1. monoclinic cesium zirconium telluride (Cs₄ZrTe₄) in C2/c: HSE06 calculated direct band gap 3.05 eV
2. tetragonal LiSiBO₄ in I4̄: DD-RSH-CAM calculated DD-RSH-CAM direct–fundamental gap difference Eg,dir − Eg 0.54 eV
3. tetragonal CdZr(AsO₄)₂ in I4̄m2: r2SCAN+rVV10, averaged at 300 K ⟨mh*⟩ 1.20 m_e
4. cubic ordered In₀.₈₇₅Al₀.₁₂₅As in F4̄3m: the study of doping limits (r2SCAN, against HSE06's band edges) n-type doping limit (E_CBM − EF) -1.07 eV, lowest Fermi level attainable by p-type doping, referenced to the VBM -0.41 eV